DFT results

Formula, Symmetry, System, Method, Remark, Result, experimental value
baddeleyite-type hafnium(IV) oxide, -, "point defect Moᵢ, charge +3, spin 1/2, about C1 symmetry, nucleus: Mo with 7 O at 2.03 to 2.29 Å and 1 Hf at 2.50 Å, part of the defect and with the most spin", HSE06, "transition-metal guests' couplings missed their lab check; the orbital term is left out, and may be large", isotropic ⁹⁵Mo hyperfine coupling a 48.8 MHz; axial ⁹⁵Mo hyperfine coupling b (A∥ = a + 2b) -25.5 MHz, -
bare Ir(111), -, "C atom (bonded to 3 H and Ga; C-Ga 1.95 Å; one of 2 alike) of intact adsorbed GaMe3, coverage 0.98 per nm²", r2SCAN ΔSCF on r2SCAN+rVV10 geometries, "not checked against measurements; at best metastable, as a reacted form is lower", "C 1s core-electron binding energy shift (ΔCEBE) from C attached to 3 H and one Ga in gaseous Me3Ga, with the substrate's pre-adsorption work function φ added -0.55 eV; initial-state part of the C 1s shift (relative to C bonded to 3 H and Ga in gaseous GaMe3, after adding the adsorbate-free surface's work function) 1.19 eV; final-state (screening) part of the C 1s shift (relative to C bonded to 3 H and Ga in gaseous GaMe3, after adding the adsorbate-free surface's work function) -1.74 eV", -
displacement of one H₂O from [Ni(H₂O)₆]²⁺(aq) by NCS⁻(aq) to form [Ni(NCS)(H₂O)₅]⁺(aq), -, "ligand, in any protonation state: thiocyanate", PBE0-D3(BJ)/SMD//B3LYP-D4 with 12 explicit outer waters, the same calculation in ωB97M-V/SMD missed its lab check; the method's mean absolute error on like measurements is 2.2 log units, log₁₀ K_bind (25 °C) 4.7, -
gaseous AlMe2(AsH3), -, name: (arsine)dimethylaluminium, ωB97M-V//ωB97X-D3(BJ), not checked against measurements, vertical IP 5.95 eV; adiabatic ionization energy 5.13 eV; VEA 0.35 eV; AEA 0.80 eV; anion VDE 1.03 eV, -
amorphous InGaZnO4 of low density (4.75 g/cm³), -, "Zn atom (bonded to 4 O; 3.45 Å from the defect) at interstitial H (charge -1; as H on metal; nearest metals Ga at 1.7 Å, Zn at 1.7 Å, Zn at 3.4 Å, In at 3.6 Å and Zn at 3.6 Å)", LAK on r2SCAN geometries, such values missed their lab check; a learned potential made the glass; usually not the lowest form at this charge, ⁶⁷Zn C_Q -27.6 MHz, -
alpha-hafnium metal, -, -, PBEsol, -, unit-cell edge length a 3.159 angstrom; unit-cell parameter c 5.000 angstrom, "a = 3.195, c = 5.051 Å (α)"
Fe in place of Ti paired with a vacancy of O at the head-to-tail 90° domain wall on (101) in tetragonal PbTiO3, -, "charge +1, defect at (0.5, 0.5, 0.5) and (0.5, 0.5, 1) of the non-polar parent's cell, one defect per 89 Å² of wall", HSE06 on r2SCAN+rVV10 geometries, "not checked against measurements; the periodic cell distorts the wall's potential step; uncorrected for its images' field, which can attract the wall", energy of attraction between the defect and the domain wall (negative if they repel) 0.133 eV; unsigned energy difference of the defect between the two domains 0.590 eV, -
cyclo[CH(SiCl)CHCHCHCH]* ⟶ cyclo[CH(Si)CHCHCHCH]* + Cl* on TaSi₂(101̄2) with Si termination, -, -, r2SCAN+rVV10//rev-vdW-DF2, not checked against measurements, ΔEr (each adsorbed species calculated separately) -0.53 eV, -
a-In–Ga–Zn–O with cation ratio In:Ga:Zn = 2:2:1, -, "Ga atom (neighbours O at 1.84, 1.85, 1.86 and 1.89 Å; nearest metal Ga at 2.97 Å; 2.32 Å from the defect) at interstitial H (charge +1; as a hydroxyl; nearest metals Ga at 2.3 Å, Zn at 2.6 Å, Ga at 2.9 Å, In at 3.1 Å and Ga at 3.2 Å)", r2SCAN ΔSCF, "not checked against measurements; a learned potential made the glass; includes a lasting rearrangement of the glass; without the cell's charged background, about 0.2 eV higher per unit of positive charge", Ga 2p XPS binding energy shift vs. the mean over Ga atoms in the defect-free film 0.42 eV, -
one Ir adatom on H/Si(100)-(2×1) with H–Si–Si–H dimers, -, with any surface reaction taken into account, HSE06+D3(BJ)//r2SCAN+rVV10, "the same calculation in r2SCAN+rVV10 missed its lab check; it reacts with the surface, and a lower structure may well be missing; the program warned about an electronic state", energy released on adsorbing a free atom from vacuum (positive if exothermic) 5.43 eV, -
"RhAl(001)/BaTiO₃(001)/RhAl(001) capacitor (P4mm film, Rh-terminated electrodes) under short-circuit boundary conditions", -, "16 cation planes thick, ending in TiO2 below and BaO above, CsCl-type RhAl strained to fit the film, abrupt single-domain model, polarized toward the top interface", LDA on r2SCAN+rVV10 geometries, the same calculation in HSE06 missed its lab check; the electrode is strained by up to 5.7%; a band edge may be pinned at the Fermi level, electron barrier height for polarization directed away from the interface 0.20 eV; electron SBH at the interface on the head side of the polarization vector 0.32 eV; Φp (P pointing away from the interface) 1.58 eV; hole injection barrier at the electrode to which the polarization points 1.46 eV, -
clean (0001) surface of ruthenium, -, "F atom (bonded to N; one of 3 alike) of intact adsorbed NF3, adsorbate coverage of 0.99 per nm²", PBEsol ΔSCF on r2SCAN+rVV10 geometries, "not checked against measurements; at best metastable, as a reacted form is lower", F 1s binding energy shift relative to F bonded to N in gas-phase NF₃ (work function of the adsorbate-free surface added) -4.14 eV, -
"Si(OH)₃-NH₂ + H₃O⁺ acid hydrolysis reaction in water (Si–N cleavage, silicon nitride cluster model)", -, "6 added explicit waters, c(etchant) = 1 mol/L, associative path instead of the lowest path located", LC-ωPBE-D3(BJ)/SMD//B3LYP-D4, this method missed its lab check; ωB97M-V's Si-N barriers are far below those from measured etch rates, "overall free-energy barrier ΔG‡ (25 °C, largest climb from the reactants or any earlier minimum) 35.9 kJ mol⁻¹", -
hydroxylated α-cristobalite SiO₂(101) with 4.9 single silanols per nm², -, "reaction O-Hf(OMe)3* + H2O → O-Hf(OH)(OMe)2* + MeOH (co-reactant's ligand exchange; following O-H* + Hf(OMe)4 → O-Hf(OMe)3* + MeOH; the grafted Hf is bonded to one O and one OH of the surface), 1.63 nm² surface cell", HSE06-D3(BJ)//r2SCAN+rVV10, r2SCAN+rVV10 missed its lab check on barriers, "activation barrier from the adsorbed state 0.35 eV; saddle-point energy relative to the separated reactants -0.46 eV; Eb,rev referenced to the adsorbed products 0.23 eV; overall activation energy, largest rise from any state to a later one, with desorption included 0.83 eV", -
gas-phase dissociation PH2(NEtMe) → PH2 + NEtMe, -, -, PBE0-D3(BJ)//ωB97X-D3(BJ), not checked against measurements, bond dissociation energy at 0 K 2.64 eV, -
interstitial H near the interface of Si4O5N2 on Si(001), -, "0.4 Å into the Si from interface 2, bonded to 1 Si at charge +1, bonded to 1 Si at charge -1", HSE06, one site in one model; shallow levels aren't counted, ground-state charge state in the p-type limit (EF at the Si VBM) 1 e; stable charge state with the Fermi level at the conduction band minimum of Si -1 e, -
SiH₃N(CH₃)₂ adsorbate on W(110), -, -, optB88-vdW//rev-vdW-DF2, the same calculation in rev-vdW-DF2 missed its lab check, "adsorption energy, with more negative values meaning stronger binding -3.11 eV; ΔE_form (ref. CH₄(g), NH₃(g), SiH₄(g), H₂(g)) -1.53 eV", -
reaction Ni(tmeda)(CH3)Cl* + H* → Ni(tmeda)Cl* + CH4* on Al/Ni-terminated NiAl(110), -, tmeda: tetramethylethylenediamine, rev-vdW-DF2, this method puts whole depositions too far uphill; a bond is so stretched that an adsorbate may be little more than its pieces, ΔEr (each adsorbed species calculated separately) -1.29 eV, -
CH₂NC(CH₃)NC adsorbed on δ-Ni₂Si(100) (b < a < c setting) with Ni termination, -, -, rev-vdW-DF2, -, net atoms-in-molecules (AIM) charge of the adsorbate -0.46 e; work function shift on adsorption at 1 adsorbate per 1.05 nm² -0.38 eV; highest harmonic wavenumber of the adsorbate 3051 cm-1, -
amorphous In-Ga-Zn oxide (In:Ga:Zn = 2:1:1), -, "O atom (bonded to 1 In, 2 Ga and 1 Zn; 3.55 Å from the defect) at interstitial H (charge -1; as a hydroxyl; nearest metals In at 2.5 Å, Zn at 2.6 Å, Ga at 2.6 Å, In at 2.6 Å and In at 3.0 Å)", r2SCAN, "such values missed their lab check; a learned potential made the glass; it may ionize in a larger cell; metals trap two of the electrons, and in HSE06 such forms are almost never as stable as charge +1; includes a lasting rearrangement of the glass", C_Q(¹⁷O) 3.29 MHz; electric field gradient asymmetry parameter 0.76, -
polar Pca2₁ HfO₂ with cation-site Sc and anion-site H fractions of 3.12% and 1.56% respectively, -, "zero stress, one Hf₃₁ScO₆₃H special quasirandom structure (SQS)", r2SCAN+rVV10, -, volume per cation site 33.07 Å3; mean displacement of the anions along the polar axis from the cubic fluorite positions 0.284 angstrom, -
CCHCHC(C)O adsorbate on Rh(211), -, -, rev-vdW-DF2, this method missed its lab check, "formation energy taking CH₄(g), H₂O(g) and H₂(g) as reference states 4.90 eV", -
*CH₃CCH₂ → *CH₃CCH + *H on theta-CuAl₂(001) (Al-terminated), -, -, rev-vdW-DF2, -, "C-H bond length in the transition state (breaking bond) 1.76 angstrom; imaginary frequency of the transition state (magnitude, rigid slab) 669 cm-1; net QTAIM charge on the adsorbate in the transition state -2.24 e; zero-point vibrational energy correction to the forward reaction barrier -0.16 eV", -
the gas-phase protolysis Cu(Me-amd) + CH3OH → Cu(CH3O) + HMe-amd, -, "HMe-amd: N,N'-dimethylacetamidine, Me-amd: N,N'-dimethylacetamidinate", ωB97M-V//ωB97X-D3(BJ), this method missed its lab check on transition metals' reaction enthalpies, ΔrH(298 K) 53.2 kJ mol⁻¹; reaction free energy ΔG at 100 °C and 1 bar 48.2 kJ mol⁻¹; reaction free energy ΔG at 200 °C and 1 bar 46.6 kJ mol⁻¹; reaction free energy ΔG at 300 °C and 1 bar 45.0 kJ mol⁻¹; reaction free energy ΔG at 400 °C and 1 bar 43.3 kJ mol⁻¹, -
CHNH2 adsorbed on Si-terminated TiSi(210) (axes b < c < a), -, -, rev-vdW-DF2, -, net atoms-in-molecules (AIM) charge of the adsorbate -1.08 e; work function shift on adsorption at 1 adsorbate per 0.97 nm² -0.74 eV; highest harmonic wavenumber of the adsorbate 3432 cm-1, -
tetragonal polymorph of ZrO₂ (P42/nmc) with 6.25% of its cation sites taken by Sc and 3.12% by Mo, -, "zero stress, one Zr₂₉Sc₂MoO₆₄ special quasirandom structure (SQS)", HSE06, not checked against measurements, ⟨ε∞⟩ 4.74, -
Nb single atom + V_S(top) in free-standing 1T-PtS₂ monolayer, -, -, HSE06+rVV10 on r2SCAN+rVV10 geometries, the same calculation in r2SCAN+rVV10 missed its lab check; a lower state that displaces an atom of the sheet isn't counted, "adsorption energy at the most stable site, relative to the isolated atom (positive = bound) 6.51 eV", -
bare molybdenum(110), -, "reaction C4H7O* → C3H7* + CO* at a full inhibitor layer of butanoic acid (bound by nPrCOOH → C4H7O* + O* + ½ H2; 3.9 per nm²), 1.54 nm² supercell", transition-state theory on r2SCAN+rVV10, "this method missed its lab check on layers' densities and losses; faster ways of decomposing weren't searched; the product can fall back, so it assumes a further step that takes 1 s; the products may lie far above their lowest places", "log10 of the site-normalized net reaction rate in s⁻¹ at 150 °C, with competing channels neglected -16.1; log10 of the site-normalized net reaction rate in s⁻¹ at 250 °C, with competing channels neglected -13.0; log10 of the site-normalized net reaction rate in s⁻¹ at 350 °C, with competing channels neglected -10.9; log10 of the site-normalized net reaction rate in s⁻¹ at 450 °C, with competing channels neglected -9.4", -
zincblende aluminium antimonide, -, "point defect In_{Al}, electrically neutral, 1x10^20 defects/cc", PBEsol (partly with r2SCAN force constants) + T-matrix and Boltzmann transport, the same calculation in r2SCAN missed its lab check, relative lowering of the 300 K lattice thermal conductivity 42 %; increase in thermal resistivity at 300 K 18 m K/kW, -
"lanthanum and germanium co-doped monoclinic ZrO₂ (P21/c) on 12.5% and 6.25% of cation sites respectively, with 3.12% of O sites vacant for charge compensation", -, "zero stress, one Zr₂₆La₄Ge₂O₆₂ special quasirandom structure (SQS)", r2SCAN+rVV10, -, "mean strain-clamped static permittivity, electronic plus ionic 20.3; minimum principal static dielectric constant (clamped, constant strain) 17.5; intermediate principal component of the static permittivity tensor (clamped) 21.4; highest principal static relative permittivity at constant strain 22.2", -
NiSi2, Fm-3m, "free-standing 1.24 nm thick (111) film, 12 atomic layers, both faces Si-terminated and cut 0.78 Å above the next Ni layer, with 8 F atoms/nm² adsorbed in an ordered layer on the top face, 300 K, current along [10-1], by projection on atomic spheres", r2SCAN, -, relative contribution of atomic layer 6 from the top (silicon) to the ballistic conductance 2.9 %; relative contribution of atomic layer 7 from the top (silicon) to the ballistic conductance 4.8 %; relative contribution of atomic layer 8 from the top (nickel) to the ballistic conductance 13.0 %; relative contribution of atomic layer 9 from the top (silicon) to the ballistic conductance 3.8 %; relative contribution of atomic layer 10 from the top (silicon) to the ballistic conductance 3.6 %; relative contribution of atomic layer 11 from the top (nickel) to the ballistic conductance 20.4 %, -
single Ru atom on freestanding pristine monolayer 1T-PtS₂, -, -, HSE06+rVV10 on r2SCAN+rVV10 geometries, the same calculation in r2SCAN+rVV10 missed its lab check; may not be converged, "adsorption energy at the most stable site, relative to the isolated atom (positive = bound) 3.03 eV; transition-state energy relative to the isolated atom, for passage through the sheet -1.01 eV", -